r2SCAN shifted to the HSE06 gap+SOC predicts that monoclinic BiGaO3 in No. 8 has a n at 589 nm along the indicatrix axis 15° from the crystallographic c axis of 2.22, a refractive index n along [010] at λ = 589 nm of 2.41 and a refractive index at 589 nm in a direction 18° from the a axis of 2.41. r2SCAN+rVV10 predicts that monoclinic Cs3Cr2Se4 in No. 15 has an average Bader volume of Cs of 38.2 Å3, an average Bader volume of Cr of 14.3 Å3 and an average Bader volume of Se of 38.7 Å3. r2SCAN predicts that L12 Pd3Pt has an average palladium spin moment with its induced spin polarisation included of 0.30 μ_B and an average platinum spin moment with its induced spin polarisation included of 0.35 μ_B. r2SCAN gives MgTa3S6 in P6322 a ρλ along the worst axis of 77.8 ×10⁻¹⁶ Ω m².